formula  case  theory  shortest vanadium–ligand oxygen bond distance [Å]  longest V–O(ligand) bond length [Å]  V–O bond length for the oxo ligand [Å]  min. V–water bond length [Å]  d$_{max}$(V–OH2) [Å]
aqueous [VO(H3SiO4)2(H2O)3]⁺  distorted octahedral, singlet, ligand bound by 2 O, protonated at O ×6; ligand, in any protonation state: silicate  B3LYP-D4/C-PCM with no outer waters  1.776  1.786  1.570  2.083  2.313